Calculated properties

Calculations on monoclinic ordered WS1.5Se0.5 [Cm, no. 8] with PBE+D3(BJ) yield a calculated density of 8.358 g/cm^3, a mean distance to the closest neighbouring atom of 2.426 angstrom, a lattice parameter a of 12.40 angstrom, a cell parameter along the b axis of 3.188 angstrom, a cell length c of 5.515 angstrom and a cell angle beta (conventional cell) of 98.40 deg. Calculations on monoclinic Fe1 O6 Sb1 Sc2 [Cm, no. 8] with DFT (PBEsol) yield a calculated density of 3.773 g/cm^3, a mean distance to the closest neighbouring atom of 1.927 angstrom, a lattice parameter a of 8.083 angstrom, a cell parameter along the b axis of 5.977 angstrom, a cell length c of 6.622 angstrom and a cell angle beta (conventional cell) of 90.68 deg. With DFT (PBEsol), we obtain for orthorhombic O6 Si2 Ti1 [C222, no. 21] a calculated density of 2.353 g/cm^3, a mean distance to the closest neighbouring atom of 1.641 angstrom, a lattice parameter a of 5.150 angstrom, a cell parameter along the b axis of 9.424 angstrom, a cell length c of 5.818 angstrom and a mean Ti-site bond distance (CN = 4) of 1.799 angstrom. With DFT (PBE), we obtain for trigonal C2 Nb1 Si1 [P3m1, no. 156] a calculated density of 4.874 g/cm^3, a mean distance to the closest neighbouring atom of 1.972 angstrom, a lattice parameter a of 3.221 angstrom, a cell length c of 16.49 angstrom and a mean Nb-site bond distance (CN = 4) of 2.073 angstrom. Calculations on orthorhombic ordered AlP0.75As0.25 [Amm2, no. 38] with DFT (PBE) yield a calculated density of 2.663 g/cm^3, a mean distance to the closest neighbouring atom of 2.395 angstrom, a lattice parameter a of 3.933 angstrom, a cell parameter along the b axis of 7.865 angstrom, a cell length c of 11.12 angstrom and a mean As-site bond distance (CN = 4) of 2.448 angstrom. Calculations on TaWC2 [P4/mmm] with DFT (PBE) yield a calculated density of 14.86 g/cm^3 and a mean distance to the closest neighbouring atom of 2.210 angstrom. With DFT (PBEsol), we obtain for cubic Al1 Bi2 O6 Ti1 [Fm-3m, no. 225] a calculated density of 8.610 g/cm^3, a mean distance to the closest neighbouring atom of 2.062 angstrom, a lattice parameter a of 7.687 angstrom and a mean Bi-site bond distance (CN = 12) of 2.718 angstrom. With DFT (r2SCAN), we obtain for monoclinic Hg2 S1 Se3 Zn2 [Pm, no. 6] a calculated density of 6.601 g/cm^3, a mean distance to the closest neighbouring atom of 2.456 angstrom, a lattice parameter a of 6.833 angstrom, a cell parameter along the b axis of 4.125 angstrom, a cell length c of 7.147 angstrom and a cell angle beta (conventional cell) of 90.04 deg. With DFT (PBE), we obtain for tetragonal N1 Ta1 Ti1 [P4/nmm, no. 129] a calculated density of 10.54 g/cm^3, a mean distance to the closest neighbouring atom of 2.218 angstrom, a lattice parameter a of 3.078 angstrom, a cell length c of 8.075 angstrom and an average Ti-site bond length (first coordination sphere) of 2.252 angstrom. With DFT (PBE), we obtain for Sr2TiSnO6 [Fm-3m] (-2.4% uniaxial strain along [110]) a calculated density of 5.649 g/cm^3, a mean distance to the closest neighbouring atom of 2.126 angstrom, a minimum first-shell coordination distance d_min of O of 1.943 angstrom, a longest O bond length in the first coordination shell of 2.071 angstrom and a mean lateral strain ε_lat of 0.651 %. Calculations on cubic lanthanum titanium trioxide [Pm-3m, no. 221] (biaxial ε∥ = -1.2%, (001) plane) with DFT (r2SCAN) yield a calculated density of 6.482 g/cm^3, a mean distance to the closest neighbouring atom of 2.114 angstrom, a minimum first-shell coordination distance d_min of La of 2.750 angstrom, a longest La bond length in the first coordination shell of 2.781 angstrom and a strain perpendicular to the (001) plane of 1.049 %. Calculations on 3R graphite (carbon) (starting from the C2/m structure) with rev-vdW-DF2 yield a calculated density of 2.292 g/cm^3, a mean distance to the closest neighbouring atom of 1.423 angstrom, a lattice parameter a of 2.465 angstrom, a cell length c of 9.922 angstrom and a shortest C–X distance (X any atom) of 1.423 angstrom. In experiments on it, a = 2.46 Å (3R graphite). In experiments on C (lonsdaleite (hexagonal diamond), P63/mmc), the density is 3.51 g/cm³ (calculated density). With rev-vdW-DF2, we obtain for hexagonal germanium selenide [P6_3mc, no. 186] a calculated density of 4.426 g/cm^3, a mean distance to the closest neighbouring atom of 2.610 angstrom, a lattice parameter a of 4.747 angstrom, a cell length c of 5.830 angstrom and a shortest Ge–X distance (X any atom) of 2.610 angstrom. Measurements on GeSe (orthorhombic, Pnma) find a density of 5.6 g/cm³ (298 K). With DFT (PBE), we obtain for monoclinic Ga2 Mg3 N4 [C2/c, no. 15] a calculated density of 4.227 g/cm^3, a mean distance to the closest neighbouring atom of 2.026 angstrom, a lattice parameter a of 10.37 angstrom, a cell parameter along the b axis of 7.209 angstrom, a cell length c of 5.640 angstrom and a cell angle beta (conventional cell) of 91.11 deg. Calculations on rhombohedral germanium monosulfide [R3m, no. 160] with DFT (PBE) yield a calculated density of 4.175 g/cm^3, a mean distance to the closest neighbouring atom of 2.558 angstrom, a lattice parameter a of 3.809 angstrom and a mean S-site bond distance (CN = 3) of 2.558 angstrom. In experiments on GeS (amorphous), the density is 3.31 g/cm³ (freshly precipitated powder). With DFT (PBEsol), we obtain for LaMn4Ga8 [I4/mmm] a calculated density of 7.607 g/cm^3, a mean distance to the closest neighbouring atom of 2.626 angstrom, a lattice parameter a of 8.816 angstrom, a cell length c of 5.147 angstrom and an average Ga-site bond length (first coordination sphere) of 2.817 angstrom. Calculations on rhombohedral As1 Li2 Nb1 O6 [R-3, no. 148] with DFT (PBE) yield a calculated density of 4.672 g/cm^3, a mean distance to the closest neighbouring atom of 1.899 angstrom, a lattice parameter a of 5.098 angstrom, a cell length c of 13.16 angstrom and a mean As-site bond distance (CN = 6) of 1.858 angstrom. With DFT (PBEsol), we obtain for B2 SiRu (biaxial ε∥ = -1.6%, (001) plane) a calculated density of 8.910 g/cm^3, a mean distance to the closest neighbouring atom of 2.501 angstrom, a minimum first-shell coordination distance d_min of Ru of 2.501 angstrom, a longest Ru bond length in the first coordination shell of 2.501 angstrom and a strain perpendicular to the (001) plane of 0.971 %. Experiment gives unstrained SiRu (β, B2, Pm-3m) a density of 8.5 g/cm³. Calculations on trigonal Al1 As1 La1 P1 [P3m1, no. 156] with DFT (PBEsol) yield a calculated density of 4.040 g/cm^3, a mean distance to the closest neighbouring atom of 2.547 angstrom, a lattice parameter a of 4.143 angstrom, a cell length c of 7.514 angstrom and a mean La-site bond distance (CN = 4) of 2.836 angstrom. With DFT (PBEsol), we obtain for NbTaMo2 [Fm-3m] a calculated density of 11.88 g/cm^3, a mean distance to the closest neighbouring atom of 2.765 angstrom, a lattice parameter a of 6.385 angstrom and a mean Ta-site bond distance (CN = 8) of 2.765 angstrom. With DFT (PBEsol), we obtain for Hf2CN [P4/mmm] a calculated density of 13.52 g/cm^3 and a mean distance to the closest neighbouring atom of 2.274 angstrom. Calculations on orthorhombic Al1 Ga2 Sb3 [Imm2, no. 44] with DFT (PBEsol) yield a calculated density of 5.102 g/cm^3, a mean distance to the closest neighbouring atom of 2.650 angstrom, a lattice parameter a of 4.343 angstrom, a cell parameter along the b axis of 13.01 angstrom, a cell length c of 6.124 angstrom and a mean Sb-site bond distance (CN = 4) of 2.656 angstrom. With DFT (PBEsol), we obtain for monoclinic ordered AlAs0.8Sb0.2 [Cm, no. 8] a calculated density of 3.835 g/cm^3, a mean distance to the closest neighbouring atom of 2.479 angstrom, a lattice parameter a of 13.54 angstrom, a cell parameter along the b axis of 4.087 angstrom, a cell length c of 10.01 angstrom and a cell angle beta (conventional cell) of 119.5 deg. With rev-vdW-DF2, we obtain for trigonal Pt1 Se2 Te2 W1 [P3m1, no. 156] a calculated density of 9.077 g/cm^3, a mean distance to the closest neighbouring atom of 2.613 angstrom, a lattice parameter a of 3.694 angstrom and a mean W-site bond distance (CN = 6) of 2.685 angstrom.